* MgMn3CoNi3 in R-3m: r2SCAN shear modulus 93 GPa, Young's modulus 233 GPa
* KP3I4 in P-1: r2SCAN+rVV10, without spin-orbit coupling, at 300 K density-of-states mass of the electrons 1.19 mₑ, density-of-states mass of the holes 5.15 mₑ
* cubic perovskite strontium cobaltite in Pm-3m: PBEsol+DMFT at 600 K, paramagnetic instantaneous local moment by DMFT 2.43 μB, lasting local moment by DMFT 2.07 μB, paramagnet's gap by DMFT 0.0 eV
* scandium monoxide (ScO) in C2/m: a learned potential, on a structure that the potential relaxed and DFT didn't volume by a learned potential, on a structure that it relaxed and DFT didn't 12.68 Å³ per atom, formation energy by a learned potential, on a structure that it relaxed and DFT didn't -3.118 eV per atom, energy above rivals by a learned potential, on a structure that it relaxed and DFT didn't 191 meV per atom
* Ba5AuSb3 (barium gold antimonide) in P63/mcm: r2SCAN volume 39.5 Å³/atom
* Al2Ga2ZnAs4S in R3m: HSE06 net moment 0.00 μB/atom
* Sc4ZrN2 in R3m: r2SCAN (remark: the magnetic order is undecided) net moment 0.00 μB/atom
* BaBiS2F in Aem2: r2SCAN+rVV10 energy of formation -2.01 eV/atom
* CaY2Ag2O5 in Pmmn: r2SCAN net moment 0.00 μB/atom
* Y3BO3N2 in Pmmm, (011) surface: r2SCAN ionization energy 5.07 eV
* InZnSbTe in R3m, (11-20) surface: r2SCAN+rVV10 surface energy 0.46 J/m2
* Mo2SiO7 in P-1: r2SCAN+rVV10 volume 13.8 Å³/atom